Calculated properties

We ran binary-encounter-Bethe (BEB) theory on G0W0 levels//ωB97X-D3(BJ) on gaseous Co(CO)2(NO)(OH2) (name: aquadicarbonyl(nitrosyl)cobalt) (remark: not checked against measurements; spin-contaminated) and found that its total electron-impact ionization cross section at 8 eV is 0.0430 Å², its total electron-impact ionization cross section at 10 eV is 0.552 Å², its total electron-impact ionization cross section at 12 eV is 1.19 Å², its total electron-impact ionization cross section at 15 eV is 2.10 Å², its total electron-impact ionization cross section at 20 eV is 4.70 Å² and its total electron-impact ionization cross section at 30 eV is 9.39 Å².